Computed values

NiClI, nanosheet by vdW-DF2 (remark: doubtful) -> electron affinity 6.2 eV
CaH2O2, nanosheet, isotropic in-plane strain of +1.5% by DFT (r2SCAN) -> electron affinity 0.8 eV
TlGaSSe, nanosheet by DFT-PBEsol (remark: doubtful) -> electron affinity 4.2 eV
W3S5Te, nanosheet by DFT-PBEsol (remark: doubtful) -> electron affinity 3.4 eV
Sc2Se2Te, nanosheet, isotropic in-plane strain of +2.4% by HSEsol -> electron affinity 4.4 eV
GeS, sheet, +1% biaxial strain in its plane by DFT-PBE -> electron affinity 3.3 eV
NbReS4, nanosheet, isotropic in-plane strain of +1.6% by DFT-PBEsol -> electron affinity 4.8 eV
HAlO2, sheet, +2.4% uniaxial strain in its plane, at right angles to a shortest lattice vector, other dimensions held by r2SCAN+D4 -> electron affinity 1.0 eV
PTeAsSe2, nanosheet by DFT-PBE (remark: doubtful) -> electron affinity 4.6 eV
HfSnS4, sheet, on the lattice of TiSnS4 by HSEsol -> electron affinity 6.0 eV
SnS, sheet by DFT-PBEsol (remark: doubtful) -> electron affinity 3.2 eV
MoO3, sheet, +0.75% biaxial strain in its plane by DFT-PBEsol -> electron affinity 6.7 eV
PbSnAs2, nanosheet by hybrid DFT (HSE06) (remark: doubtful) -> electron affinity 3.3 eV
SnPbSSe, nanosheet, isotropic in-plane strain of -1.5% by HSE06@PBE (remark: doubtful) -> electron affinity 3.1 eV
HfSSe, nanosheet, isotropic in-plane strain of +1% by WC (remark: doubtful) -> electron affinity 4.9 eV
BSb, nanosheet by DFT-PBEsol -> electron affinity 4.2 eV
GeBi2Te4, nanosheet, isotropic in-plane strain of -1% by DFT-PBEsol (remark: doubtful) -> electron affinity 4.6 eV
Bi3SbS6, sheet by DFT-PBEsol (remark: doubtful) -> electron affinity 5.4 eV
Pb4SSeTe2, sheet by hybrid DFT (HSE06) (remark: doubtful) -> electron affinity 3.9 eV
Sb4Se3Te3, nanosheet by PBE+D3(BJ) (remark: doubtful) -> electron affinity 4.3 eV
InGaSe2, nanosheet, isotropic in-plane strain of -0.75% by DFT (r2SCAN) (remark: doubtful) -> electron affinity 4.3 eV
SnGeSeTe, nanosheet, uniaxial strain ε_xx = +0.8%, x ∥ shortest lattice vector by DFT (LDA) (remark: doubtful) -> electron affinity 3.6 eV
CaCdCl4, nanosheet, uniaxially strained in-plane by -3%, normal to a shortest lattice vector by DFT (r2SCAN) -> electron affinity 3.7 eV
HfPtSe2Te2, nanosheet, isotropic in-plane strain of +1.5% by HSE06@PBE (remark: doubtful) -> electron affinity 4.5 eV